Simulation summary

| formula | space group | functional | remark | result |
|---|---|---|---|---|
| fcc Ag(111) on a tetragonal SrMoO$_4$(112) substrate | - | r2SCAN+rVV10 with HSE06 band edges | this method failed a lab check: a barrier's change between two metals on one substrate | electron barrier 0.978 eV; hole barrier 4.20 eV |
| perovskite GdScO$_3$(001) on top of cubic Ge(110) | - | r2SCAN+rVV10 | - | work of separation 1.56 J/m²; shortest distance across 1.93 Å; interface dipole -1.40 eV |
| SrGeS3 | P21/c | HSE06 hybrid DFT | - | complexity factor of the electrons in HSE06 3.1; electron mass in HSE06, in the lightest direction 0.44 mₑ; electron mass in HSE06, in the heaviest direction 3.86 mₑ; least vertical distance from the electrons' band to the next, near its edge, in HSE06 0.06 eV; assured complexity factor of the electrons in HSE06 3.1; assured density-of-states mass of the electrons in HSE06 1.73 mₑ |
| cubic FeNi$_3$(111) on a rhombohedral Al$_2$O$_3$(0001) substrate | - | r2SCAN+rVV10 with HSE06 band edges | this method failed a lab check: a barrier's change between two metals on one substrate | electron barrier 4.98 eV; hole barrier 3.22 eV |